compound; space group; system; method; remark; result
MgRu2Al3; -; (110) film, about 9 Å thick (on the ordered crystal's own axes), with In for the outermost Al; DFT-PBEsol; doubtful; density of states within about 0.2 eV of the Fermi level 0.672 states/eV per atom
Ba2SnTe3; C2/c, monoclinic; -; r²SCAN+SOC; doubtful; mean electron effective mass 0.31 m_e
UFe2P2; I4/mmm, tetragonal; -; DFT (r2SCAN); doubtful; net magnetic moment 0.2 μB/atom
Ru6Pt; C2/m, monoclinic; -; DFT (r2SCAN); -; density of states within about 0.2 eV of the Fermi level 0.960 states/eV per atom
Zr6FeCo5; Cmmm, orthorhombic; (010)-oriented surface, 6.7 Å film; HISS; -; "density of states within about 0.2 eV of the Fermi level 0.436 states/eV per atom; spin polarisation near the Fermi level -1.70 %; largest spin moment on one atom 2.278 μB"
IrIn2O6; Pnnm, orthorhombic; (001)-oriented surface, 13.1 Å film; TASK; -; density of states within about 0.2 eV of the Fermi level 0.521 states/eV per atom
In5AlN4As2; P3m1; Cd substituting for In (site 1 of 5), 1 in 15; DFT (r2SCAN); -; "lattice constant a 3.634 Å; lattice constant c 19.04 Å; mean distance from the doped site to its nearest neighbour 2.149 Å; change in volume per atom -0.825 %"
double perovskite Ca2ScSbO6; -; (010)-oriented surface, 11.3 Å film; hybrid DFT (HSE06); -; ionization energy 7.1 eV